Computed values

α-cristobalite SiO2(101) with an F coverage of 4.9 nm⁻², ligand transfer F* + ZrCl4 → Cl* + ZrFCl3, which hands Cl to a top Si atom (originally bonded to 3 O and 1 F), A = 1.63 nm² per surface cell by r2SCAN+rVV10 → q_Bader(Si, reacting atom) at the TS 3.31 e, q_Bader(F, reacting atom) at the TS -0.84 e, q_Bader(Zr, reacting atom) at the TS 2.45 e, q_Bader(Cl, reacting atom) at the TS -0.71 e